Crystal	Case	Theory	Remark	Total kinetic energy of the atoms remaining at the end of the 564 fs trajectory [eV]	Change in potential energy ΔU at the end of the trajectory, t = 564 fs [eV]	Accumulated damping loss E_damp to the surrounding solid at the last time step (t = 564 fs) [eV]
Si(100)-(2×1), with one Br on each dimer atom	one impact of a neutral 50 eV Ar atom, incident at 30° from the normal, on a line that passes 1.73 Å from Br 2.1 Å above the top and 1.54 Å from Si 1.2 Å below the top, slab at 0 K	r2SCAN molecular dynamics	the slab is thin for this impact; one trajectory, not a mean	7.37	22.63	19.97